DFT results

- amorphous InGaZnO4 (cooled at 270 K/ps), Zn atom (neighbours O at 1.94, 1.97, 1.99 and 2.04 Å; nearest metal Ga at 2.80 Å; 5.52 Å from the defect) at an O vacancy holding one H (charge 0; as H on metal; the missing O was bonded to 1 In, 1 Ga and 2 Zn; nearest metals Ga at 1.9 Å, Zn at 2.4 Å, Zn at 2.5 Å, In at 2.9 Å and Ga at 3.4 Å): HSE06 on r2SCAN geometries (remark: a learned potential made the glass; this form is never the stable one in HSE06) local s spin magnetization inside the PAW sphere 0.000 electrons, n$_{p}$↑ − n$_{p}$↓ within the atomic PAW sphere 0.002 electrons, d-projected spin population within the atomic PAW sphere 0.010 electrons